First-principles data

crystal & space group & theory & calculated density [g/cm^3] & decomposition energy (negative if stable) [meV/atom] & cohesive energy [eV/atom] \\
\hline
BaMg2O3 (barium magnesium oxide) & Immm, no. 71 & r²SCAN & 4.90 & 46 & 5.19 \\